Relaxed structures from a DFT study of interstitial H near the interface of amorphous SiO2 on β-Ga2O3(010)

They can include metastable forms and reference structures, such as a clean host or a free molecule. Learned potentials proposed many of the starting structures, and made any amorphous part.

A periodic cell (Ga64HO176Si40, net moment 1 μB), relaxed in r2SCAN:
281
Lattice="12.2476 0 0 -2.7362 11.2917 0 0 0 24.9266" pbc="T T T"
O 1.191 3.096 0.115
H 3.213 10.249 0.207
O 8.77 5.136 0.335
O 9.952 2.719 0.411
Ga 9.78 6.748 0.53
Ga 0.126 4.489 0.595
Ga 6.766 5.181 0.551
O 7.73 10.553 0.564
Ga 4.104 0.942 0.694
O 6.122 1.338 0.808
O 5.344 4.172 0.766
O 4.737 7.221 0.833
O 8.402 8.086 0.794
O 3.864 9.759 0.796
Ga 2.808 6.255 0.935
O 2.218 0.643 1.008
O 0.527 8.787 1.004
Ga 5.633 10.367 0.985
Ga -2.192 11.245 1.016
O 0.92 6.029 1.062
O -1.565 6.838 2.122
O -0.785 4.084 2.206
Ga 0.393 7.41 2.236
O -2.225 9.806 2.198
O -0.003 1.214 2.308
O 3.791 2.14 2.321
Ga 4.458 3.87 2.261
O 6.985 5.931 2.312
O 6.312 9.006 2.337
Ga 2.786 9.452 2.337
Ga 7.07 1.55 2.407
O 7.828 3.229 2.373
Ga 9.72 3.387 2.421
O 3.149 5.138 2.439
Ga 5.688 7.229 2.417
O 2.439 7.642 2.435
O 1.788 10.951 2.388
O 8.322 0.191 2.487
Ga 1.893 1.788 2.453
Ga 8.276 9.112 2.503
Ga 0.267 4.314 3.738
Ga 9.823 6.568 3.746
Ga -1.063 9.941 3.705
Ga 11.241 0.911 3.795
O 1.532 2.984 3.836
Ga 7.228 4.584 3.771
O 9.224 4.81 3.782
O 0.077 8.524 3.79
O 3.943 9.625 3.833
O 2.279 0.417 3.884
Ga 4.3 0.683 3.913
O 6.109 1.316 3.933
O 9.977 2.231 3.856
O 5.412 4 3.864
O 0.854 6.056 3.885
Ga 2.876 6.329 3.915
O 4.741 6.94 3.929
O 8.552 7.903 3.872
Ga 5.771 10.234 3.943
O 7.82 10.462 3.873
Ga 1.787 1.722 5.346
O -0.704 4.036 5.286
O -1.476 6.747 5.313
O -2.05 9.715 5.289
O -0.041 1.102 5.352
O 3.768 1.991 5.372
O 7.738 3.202 5.36
Ga 9.709 3.447 5.364
Ga 4.394 3.764 5.398
O 3.151 5.119 5.411
O 7.018 5.716 5.357
Ga 5.777 7.062 5.442
Ga 0.373 7.343 5.352
O 2.364 7.621 5.399
O 6.335 8.858 5.372
Ga 8.351 9.119 5.394
Ga 2.972 9.381 5.38
O 1.735 10.739 5.418
O 8.323 0.074 5.454
Ga 7.123 1.46 5.452
O 9.952 2.192 6.819
O 1.555 2.885 6.834
Ga 0.323 4.24 6.796
O 9.223 4.724 6.829
Ga 9.767 6.502 6.843
O 8.562 7.89 6.841
Ga -1.054 9.87 6.842
O 2.29 0.357 6.892
Ga 4.262 0.611 6.947
Ga 11.198 0.864 6.868
O 6.078 1.194 6.941
Ga 7.215 4.491 6.866
O 0.894 5.996 6.89
Ga 2.915 6.263 6.942
O 0.129 8.479 6.903
O 3.957 9.558 6.927
Ga 5.806 10.127 6.916
O 7.837 10.402 6.88
O 5.368 3.915 6.965
O 4.778 6.855 6.965
Ga 1.786 1.675 8.299
O 7.731 3.081 8.334
Ga 9.738 3.327 8.322
O -0.677 3.942 8.303
Ga 8.335 9.074 8.349
O 8.313 0.042 8.423
O -0.018 0.988 8.389
O 3.138 5.067 8.45
O 7.1 5.675 8.39
O -1.496 6.632 8.397
Ga 0.352 7.233 8.426
O 2.345 7.575 8.415
O 6.327 8.817 8.399
O -2.061 9.625 8.375
Ga 7.048 1.365 8.489
O 3.761 1.965 8.473
Ga 5.825 7.001 8.5
Ga 2.943 9.338 8.459
O 1.712 10.707 8.5
Ga 4.434 3.762 8.598
O 10.078 2.086 9.831
O 1.449 2.759 9.814
Ga 0.28 4.167 9.834
O 9.322 4.558 9.757
O 8.515 7.79 9.765
Ga 11.261 0.738 9.942
Ga 7.359 4.357 9.88
O 0.885 5.888 9.925
Ga 9.719 6.381 9.9
Ga -1.084 9.694 9.934
Ga 5.795 10.133 9.863
O 7.815 10.348 9.876
O 2.259 0.178 9.969
Ga 4.202 0.64 10.007
O 6.018 1.183 10.014
Ga 2.886 6.285 9.951
O 4.78 6.886 9.988
O -0.064 8.217 10.021
O 3.94 9.602 9.975
O 5.51 4.103 10.073
O 7.856 3.094 11.239
Ga 1.76 1.624 11.266
Ga 9.729 3.188 11.304
O 3.476 5.066 11.336
O 2.38 7.545 11.316
Ga 8.124 8.744 11.306
O 3.604 1.847 11.413
O -0.642 3.802 11.421
Ga 5.301 5.749 11.356
O 7.234 5.712 11.389
O 9.907 9.567 11.386
O 8.173 0.115 11.487
O 6.298 9.139 11.505
O 0.053 0.813 11.599
Ga 6.994 1.543 11.557
Ga 0.585 7.142 11.641
Ga 3.065 9.196 11.574
O 9.855 6.15 11.707
O 1.608 10.38 11.79
Ga 3.46 3.502 12.154
O 1.653 3.145 12.542
Si 8.412 6.233 12.482
Si -2.253 10.754 12.489
Si 5.559 10.162 12.578
O -0.039 8.486 12.72
Si 0.307 4.115 12.771
O 0.603 5.666 12.765
O 8.136 7.766 12.839
O 9.823 2.293 12.89
O -0.709 11.059 12.868
O 5.908 1.52 12.977
O 4.143 9.562 12.979
Si 0.545 9.941 12.977
O 5.09 6.28 13.112
O 4.618 3.753 13.687
O 9.035 10.418 13.699
O 8.492 5.287 13.784
O 6.433 10.63 13.829
O -0.377 3.452 14.071
Si 5.738 2.533 14.172
Si 10.536 2.548 14.298
Si 4.555 5.389 14.301
O 1.07 9.993 14.511
O 7.098 3.249 14.565
Si 7.793 10.862 14.658
O 3.011 5.527 14.797
O 10.81 1.113 15.022
Si 8.296 4.242 14.992
O 9.609 3.391 15.31
O 5.063 1.817 15.426
O 5.539 5.419 15.552
O 1.314 7.502 15.6
Si 1.273 9.122 15.859
O 7.711 9.921 15.952
Si 2.351 6.326 16.063
O 7.936 4.965 16.383
O 7.058 7.397 16.374
O 2.691 9.554 16.504
Si 6.637 5.877 16.643
O 5.213 9.247 16.613
O 3.622 7.099 16.73
Si 6.778 8.916 16.8
Si 4.632 2.01 16.955
O 0.167 9.489 16.985
O 3.114 1.476 17.055
O 1.657 5.267 17.105
Si 3.838 8.649 17.177
O 4.705 3.57 17.397
O 5.586 1.178 17.963
O 6.108 5.611 18.154
O 0.83 1.88 18.315
O 10.549 2.123 18.37
O 7.059 9.03 18.371
Si 2.35 1.391 18.474
O 7.992 1.996 18.5
O 8.818 10.952 18.452
Si 1.103 5.468 18.641
Si 0.01 9.68 18.589
Si 5.279 4.343 18.719
O -0.509 5.378 18.721
O 3.725 8.616 18.798
Si 11.755 1.204 18.911
O 1.597 6.965 18.961
O -1.139 8.653 19.043
O -0.44 11.169 18.985
Si 6.532 1.744 19.152
Si 9.281 2.658 19.208
O 9.401 4.264 19.315
Si 7.889 9.963 19.36
O 3.13 2.336 19.518
O 1.359 9.45 19.455
O 6.092 3.248 19.595
Si 2.379 8.206 19.613
O 4.104 4.821 19.712
O 1.616 4.44 19.798
Si 10.562 5.264 19.833
O 9.823 6.666 20.076
Si 3.006 3.76 20.292
Si 10.16 8.221 20.258
O 8.78 9.023 20.298
O 6.923 10.824 20.328
O 6.467 0.723 20.393
O 11.68 1.15 20.548
O 9.285 2.103 20.734
O 2.695 7.803 21.132
Si 10.185 0.83 21.18
O -1 4.849 21.257
O -1.372 8.545 21.668
Si 5.767 0.384 21.816
O 4.247 0.92 21.824
O 3.247 3.413 21.855
O 3.238 10.109 22.146
Si 2.93 8.568 22.527
O 10.076 0.556 22.723
Si 3.444 2.015 22.744
Si 11.098 4.196 22.711
O -0.251 2.856 22.794
O 1.923 1.456 22.937
O 9.514 3.82 22.903
O 6.556 1.203 22.962
O 4.212 7.829 23.22
Si -1.783 8.737 23.203
O 8.915 9.325 23.392
O 1.62 8.427 23.471
Si 0.768 2.114 23.815
O 10.466 7.331 23.942
O -0.725 9.763 23.879
O -0.874 4.982 24.093
O 6.48 6.353 24.055
O 4.08 2.183 24.19
Si 5.377 7.491 24.269
O 6.266 8.935 24.343
Ga 10.22 0.978 24.447
Si 7.042 1.579 24.411
O 7.53 3.134 24.373
Si 9.029 3.739 24.421
O -0.13 0.879 24.468
Si 0.777 9.415 24.49
Si 7.875 9.156 24.591
O 1.722 10.719 24.576
O 8.348 0.614 24.762

A periodic cell (Ga64HO176Si40, net moment 1 μB), relaxed in r2SCAN:
281
Lattice="12.2476 0 0 -2.7362 11.2917 0 0 0 24.9266" pbc="T T T"
O 1.206 3.121 0.098
O 8.767 5.132 0.333
O 9.951 2.717 0.423
Ga 9.785 6.742 0.541
Ga 0.129 4.5 0.596
Ga 6.766 5.195 0.556
O 7.836 10.562 0.575
O 3.801 9.763 0.741
Ga 4.089 0.975 0.756
O 6.113 1.338 0.808
O 5.352 4.168 0.758
O 4.754 7.213 0.834
O 8.414 8.079 0.8
Ga 2.804 6.295 0.938
O 2.202 0.628 1.008
O 0.447 8.768 0.981
Ga 5.504 10.33 0.979
Ga -2.242 11.261 1.02
O 0.917 6.042 1.064
O -1.565 6.831 2.136
O -0.782 4.087 2.206
O -2.227 9.82 2.212
O -0.015 1.234 2.314
O 3.769 2.166 2.319
Ga 4.456 3.895 2.255
O 6.983 5.933 2.319
Ga 0.392 7.414 2.254
O 6.32 9.013 2.34
Ga 2.85 9.483 2.293
Ga 7.073 1.549 2.406
O 7.825 3.23 2.375
Ga 9.719 3.389 2.419
O 3.153 5.165 2.433
Ga 5.696 7.242 2.424
O 2.421 7.673 2.431
O 1.772 10.96 2.369
O 8.319 0.186 2.475
Ga 1.875 1.785 2.457
Ga 8.274 9.125 2.503
Ga 0.264 4.321 3.739
Ga -1.072 9.946 3.71
Ga 11.233 0.919 3.804
O 1.529 2.991 3.838
Ga 7.225 4.584 3.773
O 9.221 4.812 3.785
Ga 9.814 6.573 3.754
O 0.067 8.53 3.798
O 3.947 9.644 3.835
O 2.275 0.423 3.885
Ga 4.294 0.673 3.917
O 6.1 1.318 3.927
O 9.969 2.236 3.859
O 5.406 4.005 3.861
O 0.852 6.064 3.885
Ga 2.872 6.347 3.913
O 4.737 6.955 3.93
O 8.549 7.912 3.874
Ga 5.776 10.245 3.938
O 7.819 10.471 3.882
Ga 1.786 1.732 5.349
O -0.708 4.041 5.287
O -1.48 6.751 5.319
O -2.055 9.723 5.297
O -0.042 1.111 5.357
Ga 7.116 1.462 5.448
O 3.765 1.994 5.37
O 7.731 3.205 5.36
Ga 9.703 3.454 5.364
Ga 4.388 3.769 5.395
O 3.148 5.128 5.407
O 7.012 5.72 5.357
Ga 5.774 7.069 5.444
Ga 0.367 7.351 5.356
O 2.359 7.627 5.399
O 6.333 8.864 5.377
Ga 8.347 9.123 5.397
Ga 2.971 9.385 5.373
O 1.729 10.739 5.416
O 8.322 0.083 5.453
O 9.949 2.197 6.82
O 1.554 2.893 6.837
Ga 0.319 4.245 6.797
O 9.217 4.728 6.83
Ga 9.761 6.506 6.848
O 8.558 7.894 6.845
Ga -1.058 9.876 6.848
O 2.287 0.363 6.894
Ga 4.258 0.615 6.947
Ga 11.195 0.869 6.871
O 6.073 1.197 6.939
Ga 7.209 4.495 6.866
O 0.89 6.001 6.891
Ga 2.912 6.267 6.941
O 0.126 8.484 6.908
O 3.952 9.563 6.923
Ga 5.801 10.133 6.914
O 7.833 10.407 6.885
O 5.362 3.919 6.963
O 4.774 6.86 6.966
Ga 1.782 1.681 8.299
O 7.725 3.084 8.334
Ga 9.734 3.331 8.323
O -0.68 3.946 8.305
O 8.309 0.045 8.423
O -0.02 0.993 8.392
O 3.134 5.071 8.45
O 7.094 5.678 8.392
O -1.499 6.635 8.4
Ga 0.349 7.237 8.428
O 2.341 7.579 8.416
O 6.323 8.821 8.401
Ga 8.33 9.079 8.352
O -2.065 9.629 8.38
Ga 7.044 1.368 8.487
O 3.758 1.97 8.474
Ga 5.821 7.006 8.501
Ga 2.94 9.342 8.456
O 1.709 10.711 8.499
Ga 4.43 3.766 8.597
O 10.075 2.089 9.832
O 1.447 2.763 9.816
Ga 0.277 4.17 9.835
O 9.318 4.561 9.758
O 8.511 7.793 9.768
Ga 11.258 0.742 9.945
Ga 7.354 4.359 9.881
O 0.882 5.891 9.926
Ga 9.714 6.383 9.903
Ga -1.087 9.697 9.938
Ga 5.79 10.136 9.863
O 7.812 10.352 9.88
O 2.257 0.181 9.972
Ga 4.199 0.646 10.004
O 6.015 1.186 10.013
Ga 2.883 6.289 9.951
O 4.777 6.889 9.99
O -0.066 8.22 10.024
O 3.936 9.605 9.975
O 5.505 4.106 10.073
O 7.851 3.097 11.241
Ga 1.758 1.626 11.268
Ga 9.725 3.192 11.304
O 3.472 5.069 11.338
O 2.378 7.546 11.318
Ga 8.12 8.747 11.309
O 3.603 1.848 11.415
O -0.644 3.803 11.423
O 7.228 5.715 11.39
Ga 5.297 5.753 11.358
O 9.904 9.568 11.389
O 8.169 0.117 11.489
O 6.294 9.141 11.506
O 0.051 0.815 11.603
Ga 6.991 1.545 11.557
Ga 0.583 7.143 11.642
Ga 3.061 9.198 11.574
O 9.85 6.15 11.71
O 1.604 10.379 11.796
Ga 3.458 3.504 12.153
O 1.652 3.147 12.544
Si 8.407 6.235 12.483
Si -2.256 10.755 12.493
Si 5.555 10.164 12.579
O -0.044 8.483 12.724
Si 0.305 4.117 12.771
O 0.6 5.668 12.767
O 8.132 7.767 12.842
O 9.819 2.296 12.891
O -0.712 11.057 12.874
O 5.908 1.521 12.978
O 4.139 9.563 12.98
Si 0.541 9.938 12.981
O 5.086 6.282 13.115
O 4.618 3.755 13.688
O 9.031 10.419 13.701
O 8.484 5.286 13.785
O 6.429 10.63 13.831
O -0.379 3.453 14.071
Si 5.735 2.533 14.174
Si 10.533 2.55 14.297
Si 4.555 5.39 14.303
O 1.067 9.986 14.515
O 7.094 3.246 14.575
Si 7.789 10.864 14.66
O 3.011 5.525 14.804
O 10.806 1.115 15.022
Si 8.293 4.242 14.993
O 9.608 3.393 15.311
O 5.055 1.817 15.426
O 5.54 5.421 15.554
O 1.313 7.495 15.614
Si 1.274 9.117 15.863
O 7.707 9.926 15.957
Si 2.352 6.321 16.072
O 7.937 4.967 16.385
O 7.059 7.4 16.378
O 2.692 9.55 16.505
Si 6.639 5.88 16.645
O 5.212 9.246 16.62
O 3.623 7.095 16.738
Si 6.777 8.919 16.805
Si 4.627 2.011 16.955
O 0.172 9.491 16.992
O 3.108 1.483 17.061
O 1.666 5.258 17.117
Si 3.837 8.646 17.182
O 4.707 3.57 17.4
O 5.579 1.174 17.963
O 6.111 5.611 18.156
O 0.832 1.88 18.335
O 10.549 2.106 18.372
O 7.057 9.032 18.376
Si 2.353 1.392 18.485
O 7.992 1.977 18.495
O 8.825 10.945 18.466
Si 0.009 9.679 18.595
Si 5.285 4.341 18.721
O -0.505 5.353 18.723
Si 1.107 5.456 18.652
O 3.718 8.614 18.803
Si 11.757 1.197 18.924
O 1.59 6.957 18.971
O -1.15 8.66 19.034
O -0.43 11.17 18.994
Si 6.531 1.736 19.148
Si 9.279 2.64 19.207
O 9.398 4.245 19.306
Si 7.886 9.96 19.369
O 3.138 2.334 19.529
O 1.351 9.438 19.472
O 6.1 3.242 19.592
Si 2.376 8.196 19.619
O 4.114 4.818 19.719
O 1.626 4.438 19.816
Si 10.55 5.257 19.817
O 9.793 6.657 20.006
Si 10.143 8.201 20.234
Si 3.018 3.758 20.303
O 8.773 9.017 20.308
O 6.922 10.82 20.34
O 6.465 0.716 20.391
O 11.676 1.147 20.56
O 9.277 2.094 20.735
O 2.705 7.788 21.135
Si 10.182 0.828 21.192
O -1.03 4.889 21.263
O -1.385 8.47 21.652
Si 5.77 0.375 21.813
O 4.247 0.903 21.831
O 3.274 3.409 21.866
O 3.223 10.098 22.149
Si 2.963 8.549 22.527
O 10.074 0.563 22.736
Si 3.446 2.004 22.746
Si 11.092 4.213 22.71
O -0.226 2.895 22.766
O 1.92 1.464 22.926
O 9.515 3.81 22.907
O 6.554 1.174 22.973
O 4.256 7.829 23.204
Si -1.781 8.72 23.181
O 8.924 9.304 23.383
O 1.66 8.391 23.489
Si 0.77 2.142 23.801
O -0.683 9.767 23.779
O -1.728 7.356 23.986
O -0.89 4.986 24.103
O 6.507 6.377 24.063
O 4.078 2.136 24.199
Si 5.401 7.513 24.281
Si 7.052 1.558 24.418
O 7.535 3.113 24.369
Si 9.028 3.73 24.425
O 6.286 8.964 24.371
O -0.128 0.922 24.46
Ga 10.22 0.965 24.469
Si 0.737 9.328 24.465
Si 7.902 9.166 24.607
O 1.716 10.677 24.586
O 8.357 0.598 24.777
H 2.657 10.364 24.912

A periodic cell (Ga64HO176Si40, charge -1), relaxed in r2SCAN:
281
Lattice="12.2476 0 0 -2.7362 11.2917 0 0 0 24.9266" pbc="T T T"
O 1.15 3.02 0.159
O 9.987 2.583 0.402
O 7.466 10.286 0.416
O 8.871 4.957 0.462
Ga 9.807 6.631 0.482
Ga 4.129 0.962 0.64
Ga 0.246 4.527 0.596
O 6.116 1.214 0.776
Ga 6.889 4.928 0.814
O 8.351 7.918 0.775
O 4.005 9.496 0.791
Ga -2.009 11.027 0.832
O 1.14 6.061 0.916
Ga 3.009 6.393 0.945
O 2.263 0.646 0.977
O 5.539 3.837 1.035
O 0.474 8.769 0.961
Ga 5.556 10.3 1.006
O 4.951 6.884 1.197
O -1.491 6.753 2.06
O -2.191 9.7 2.139
O 0.032 1.033 2.228
O -0.703 4.07 2.179
Ga 0.483 7.382 2.172
Ga 2.938 9.471 2.229
O 1.81 10.879 2.347
Ga 7.079 1.508 2.357
Ga 1.846 1.705 2.426
O 3.772 2.07 2.388
O 7.9 3.161 2.394
Ga 9.798 3.33 2.381
Ga 4.438 3.798 2.393
O 3.177 5.119 2.394
O 2.486 7.644 2.413
O 8.364 0.166 2.485
O 7.158 5.814 2.495
O 6.412 8.924 2.459
Ga 8.323 9.041 2.461
Ga 5.914 7.154 2.667
Ga 11.308 0.841 3.746
Ga 0.307 4.273 3.736
Ga 9.889 6.5 3.7
Ga -1.046 9.877 3.67
Ga 4.306 0.633 3.845
O 10.08 2.195 3.833
O 1.532 2.913 3.819
O 9.319 4.73 3.819
O 0.903 6.016 3.84
O 0.088 8.457 3.754
O 4.002 9.6 3.837
O 2.289 0.349 3.876
O 6.123 1.287 3.897
Ga 7.289 4.471 3.876
Ga 2.92 6.297 3.897
O 8.636 7.849 3.856
Ga 5.826 10.193 3.928
O 7.883 10.406 3.89
O 5.43 3.972 3.973
O 4.782 6.876 4.052
O -0.008 1.058 5.339
Ga 1.811 1.674 5.333
Ga 9.774 3.407 5.341
O -0.647 4.007 5.296
O -1.432 6.696 5.296
Ga 0.4 7.316 5.318
Ga 3.002 9.351 5.341
O -2.012 9.668 5.275
O 8.368 0.043 5.443
Ga 7.141 1.404 5.41
O 3.781 1.945 5.392
O 7.781 3.15 5.368
O 3.142 5.075 5.425
O 7.072 5.676 5.437
O 2.383 7.588 5.388
O 6.385 8.805 5.414
Ga 8.392 9.075 5.367
O 1.76 10.707 5.39
Ga 4.393 3.723 5.471
Ga 5.819 7.014 5.547
Ga 11.225 0.834 6.846
O 9.987 2.17 6.818
O 1.586 2.85 6.829
Ga 0.368 4.213 6.802
O 9.259 4.685 6.844
Ga 9.802 6.466 6.821
O 8.606 7.861 6.836
Ga -1.029 9.842 6.827
O 2.311 0.325 6.898
Ga 4.282 0.585 6.902
O 6.102 1.174 6.915
Ga 7.248 4.451 6.912
O 0.915 5.975 6.897
Ga 2.919 6.241 6.94
O 0.15 8.448 6.89
O 3.979 9.53 6.908
Ga 5.834 10.097 6.898
O 7.868 10.374 6.887
O 5.388 3.893 7.022
O 4.782 6.819 7.032
Ga 1.805 1.653 8.293
O 7.748 3.068 8.349
Ga 9.766 3.321 8.312
O -0.648 3.929 8.305
Ga 8.363 9.055 8.328
O 8.329 0.026 8.407
O -0.001 0.975 8.381
O 7.122 5.661 8.432
O -1.481 6.614 8.395
Ga 0.36 7.22 8.416
O 2.353 7.568 8.419
O 6.351 8.799 8.41
Ga 2.961 9.329 8.433
O -2.037 9.611 8.368
Ga 7.061 1.349 8.468
O 3.774 1.956 8.483
O 3.137 5.052 8.468
Ga 5.847 6.988 8.543
O 1.734 10.702 8.481
Ga 4.435 3.752 8.636
O 10.089 2.082 9.832
O 1.464 2.75 9.81
Ga 0.304 4.163 9.834
O 9.339 4.549 9.767
O 8.536 7.789 9.764
Ga 5.804 10.127 9.847
Ga 11.274 0.737 9.926
Ga 7.366 4.355 9.904
O 0.895 5.888 9.93
Ga 2.889 6.294 9.949
Ga 9.732 6.374 9.899
Ga -1.073 9.692 9.93
O 7.832 10.343 9.881
O 2.274 0.172 9.968
Ga 4.214 0.642 9.98
O 6.029 1.19 10.001
O 4.784 6.897 10.013
O -0.065 8.206 10.023
O 3.949 9.603 9.96
O 5.512 4.106 10.113
Ga 1.774 1.621 11.263
O 7.862 3.1 11.251
Ga 9.74 3.198 11.294
O 3.466 5.085 11.344
O 2.385 7.558 11.316
Ga 8.131 8.771 11.283
O 3.617 1.853 11.408
O -0.627 3.807 11.42
O 7.229 5.721 11.418
Ga 5.297 5.762 11.376
O 9.922 9.577 11.391
O 8.168 0.134 11.474
O 6.297 9.153 11.498
O 0.058 0.825 11.589
Ga 6.984 1.557 11.555
Ga 0.591 7.158 11.639
Ga 3.075 9.207 11.56
O 9.851 6.151 11.715
O 1.624 10.401 11.777
Ga 3.462 3.51 12.136
O 1.658 3.153 12.545
Si 8.413 6.264 12.491
Si -2.246 10.773 12.484
Si 5.561 10.184 12.562
O -0.014 8.512 12.725
Si 0.314 4.128 12.769
O 0.603 5.682 12.765
O 8.147 7.804 12.825
O 9.816 2.34 12.902
O -0.7 11.086 12.851
O 5.905 1.57 12.987
O 4.145 9.587 12.971
Si 0.561 9.973 12.967
O 5.049 6.353 13.108
O 4.616 3.819 13.661
O 9.049 10.468 13.707
O 8.478 5.358 13.824
O 6.441 10.668 13.802
O -0.375 3.483 14.077
Si 5.728 2.601 14.167
Si 10.525 2.599 14.308
Si 4.519 5.45 14.288
O 1.076 10.06 14.502
O 7.096 3.297 14.568
Si 7.79 10.909 14.646
O 2.977 5.579 14.798
O 10.788 1.159 15.028
Si 8.28 4.296 15.016
O 9.604 3.454 15.321
O 5.009 1.937 15.425
O 5.517 5.473 15.528
O 1.282 7.579 15.581
Si 1.242 9.195 15.86
O 7.689 9.966 15.933
Si 2.304 6.394 16.051
O 7.044 7.452 16.342
O 7.886 5.004 16.411
O 2.651 9.612 16.533
Si 6.595 5.944 16.632
O 5.18 9.285 16.585
O 3.58 7.155 16.721
Si 6.747 8.967 16.776
Si 4.582 2.15 16.953
O 0.101 9.573 16.953
O 3.084 1.579 17.074
O 1.567 5.357 17.083
Si 3.81 8.7 17.184
O 4.602 3.711 17.398
O 5.581 1.352 17.939
O 6.013 5.748 18.133
O 0.789 1.965 18.28
O 7.03 9.095 18.344
O 10.528 2.301 18.361
O 8.729 11.082 18.38
Si 2.31 1.502 18.491
O 7.972 2.22 18.465
Si 1.035 5.596 18.625
Si -0.014 9.779 18.565
Si 5.175 4.492 18.719
O -0.576 5.566 18.755
O 3.737 8.668 18.805
Si 11.699 1.321 18.873
O 1.604 7.064 18.925
O -0.46 11.269 18.979
Si 6.52 1.945 19.12
O -1.138 8.756 19.091
Si 9.264 2.829 19.214
O 1.369 9.543 19.346
Si 7.839 10.074 19.31
O 9.38 4.429 19.378
O 3.039 2.479 19.54
O 6.042 3.43 19.57
Si 2.368 8.3 19.615
O 4.01 4.946 19.733
O 1.512 4.55 19.767
Si 10.553 5.404 19.922
O 9.844 6.808 20.24
O 8.756 9.164 20.248
Si 2.889 3.903 20.321
Si 10.144 8.382 20.316
O 6.858 10.935 20.261
O 6.478 0.946 20.365
O 11.633 1.231 20.506
O 9.253 2.213 20.713
Si 10.134 0.92 21.141
O 2.612 7.91 21.152
O -0.988 4.9 21.305
Si 5.608 0.607 21.693
O 4.247 1.435 21.71
O -1.456 8.796 21.739
O 2.548 10.347 21.707
O 3.004 3.646 21.914
Si 2.523 8.909 22.447
O 10.04 0.629 22.672
Si 3.36 2.258 22.787
O -0.282 2.861 22.836
Si 11.114 4.234 22.762
O 9.532 3.869 22.947
O 6.503 1.029 22.961
O 1.914 1.504 22.962
O 1.13 8.587 23.247
Si -2.003 8.739 23.246
H 3.699 8.847 23.285
O 8.647 9.129 23.321
Si 0.708 2.067 23.847
O 10.373 7.278 23.855
O -0.82 5.017 24.139
O 3.746 6.599 24.125
O 4.037 2.339 24.221
O 6.508 5.916 24.241
O 6.098 8.393 24.182
O -1.134 9.806 24.171
O 7.556 2.999 24.344
O -0.157 0.765 24.444
Ga 10.194 0.799 24.439
Si 7.035 1.45 24.378
Si 9.047 3.608 24.442
O 1.437 10.816 24.412
Si 5.292 6.932 24.512
Si 7.623 8.833 24.525
Si 0.555 9.499 24.482
O 8.334 0.524 24.733
